First-principles data

- YScIn<sub>2</sub>N<sub>4</sub> (space group Cm), -1% equibiaxial strain in (100): PBE average volume per atom 13 Å³/atom
- ZrVH<sub>3</sub> (space group Cmcm): MACE-MPA-0 (machine-learned potential) (remark: doubtful: it relaxed to a cell whose proportions differ from the given one's by over 8%) average volume per atom 9 Å³/atom